{"compound": "W/Cu(100) (single W adatom, 0.25 ML I)", "method": "RPBE", "remark": "the same calculation in r2SCAN+rVV10 missed its lab check on metal adatoms; a lower site may have been missed; the added element's arrangement is assumed", "adsorption energy from the free atom (negative if bound) [eV]": -3.730}
{"compound": "pristine anatase TiO₂(101)", "system": "ordered monolayer of the carboxylic acid C7HF5O2 (R-COOH → RCOO* + H*, R = pentafluorophenyl, H* on a surface anion), 2.07 molecules per nm², 2 per cell", "method": "rev-vdW-DF2", "remark": "this kind of calculation missed its lab check", "monolayer thickness (from the uncoated surface's top atom to the molecules', not counting H) [Å]": 5.2}
{"compound": "AgSbP₂Se₆ monolayer, CuInP₂S₆ structure type", "system": "relaxed from a polar start, dipole pointing down", "method": "DFT (LDA)", "remark": "the same calculation in r2SCAN+rVV10 missed its lab check", "height of the mobile cation above the layer's middle [Å]": 0.561}
{"compound": "gaseous XeF4", "system": "name: xenon tetrafluoride", "method": "binary-encounter-Bethe (BEB) theory on G0W0 levels//ωB97X-D3(BJ)", "remark": "not checked against measurements", "electron-impact ionization rate coefficient (Maxwellian electrons, kT = 2 eV) [m³/s]": 3.2e-17, "electron-impact ionization rate coefficient (Maxwellian electrons, kT = 3 eV) [m³/s]": 4.9e-16, "electron-impact ionization rate coefficient (Maxwellian electrons, kT = 5 eV) [m³/s]": 5.3e-15, "electron-impact ionization rate coefficient (Maxwellian electrons, kT = 10 eV) [m³/s]": 4e-14}
{"compound": "attack of HCl in water that splits the Al–O bond of the anionic aluminum silicate model cluster [Al(OH)₃–OSi(OH)₃]⁻", "system": "3 further explicit waters, etchant at 1 mol/L, its parts already together, a path on which the metal first binds the new group", "method": "ωB97M-V/SMD//B3LYP-D4", "remark": "this method missed its lab check; includes the metal's uptake of water; the metal may hold too few waters; forms with a further bridge, which can be much lower, were left out", "Gibbs energy of the first transition state relative to the separated reactants (Al-Cl forms and H transfer, 25 °C) [kJ/mol]": 13.7}
{"compound": "amorphous Ga-Zn oxide (Ga:Zn = 1:2)", "system": "Ga atom (with a share of the trapped electrons; neighbours O at 1.87, 1.89 and 1.93 Å; nearest metal Zn at 2.43 Å; 4.1 Å from the defect) at interstitial H (charge -1; as a hydroxyl; nearest metals Ga at 2.3 Å, Zn at 2.4 Å, Zn at 2.6 Å, Zn at 2.7 Å and Zn at 3.0 Å)", "method": "HSE06 on r2SCAN geometries", "remark": "such values missed their lab check; a learned potential made the glass; metals trap two of the electrons, and in HSE06 such forms are almost never as stable as charge +1; includes a lasting rearrangement of the glass", "quadrupole coupling C_Q of ⁷¹Ga [MHz]": -16.5, "field-gradient asymmetry η": 0.79}
{"compound": "scandium trialuminide", "space_group": "Pm-3m, no. 221", "system": "L12 structure, in compression along [100], other stresses relaxed", "method": "DFT-PBEsol", "remark": "not checked against measurements", "ideal compressive strength (first peak of the true stress) [GPa]": 18.2, "engineering compressive strain at the peak stress [%]": 11.5}
{"compound": "(10-10)-oriented β-Si₃N₄ covered by NH₂ and NH species at respective areal densities of 4.5 and 4.5 per nm²", "system": "etch step (*N)2SiF2 + HF(g) + HF(g) → (*N)SiF3 + *NH + HF(g) (HF breaking the Si-N back bond, with a second HF as the proton's relay; once the site has reacted with 1 HF), 1.32 nm² cell", "method": "r2SCAN+rVV10", "Si-F distance at the transition state (a bond that the reaction forms) [Å]": 2.17, "F-H distance at the transition state (a bond that the reaction forms) [Å]": 1.05, "N-H distance at the transition state (a bond that the reaction forms) [Å]": 1.04, "F-H distance at the transition state (a bond that the reaction breaks, shorter of two) [Å]": 1.24, "F-H distance at the transition state (a bond that the reaction breaks, longer of two) [Å]": 1.95, "Si-N distance at the transition state (a bond that the reaction breaks) [Å]": 1.87}